| formula | space group | case | functional | remark | isotropic ¹³⁹La hyperfine coupling a [MHz] | axial ¹³⁹La hyperfine coupling b (A∥ = a + 2b) [MHz] |
|---|---|---|---|---|---|---|
| hexagonal La2O3 | P-3m1 | vacancy of La, charge 0, spin 1/2, about C1 symmetry, nucleus: La with 7 O at 2.27 to 2.93 Å, 4.74 Å from the atom with the most spin | PBEsol on HSE06 geometries | a lower, rearranged state exists; the state is in doubt; the isotropic part lacks core polarization | 5.14 | 1.65 |